We ran r2SCAN + transition-state theory with a kT/h prefactor on a Si dangling bond (backed by three Si, a centre of the Pb family) near the interface of SiO2 on Si0.75Ge0.25(110) strained to Si (0.9 Å into the Si0.75Ge0.25 from interface 1, total charge 0, reaction: Si• + NH3 → Si-NH2 + H) (remark: one path at one site in one model; the bonds that change differ from those named; the released atom ends up bonded, not free; the products have a lower arrangement; not checked against measurements) and found that its log10 of the ZPE-corrected reverse rate constant in s⁻¹ at 125 °C is 10.7 and its log10 of the ZPE-corrected reverse rate constant in s⁻¹ at 400 °C is 11.8.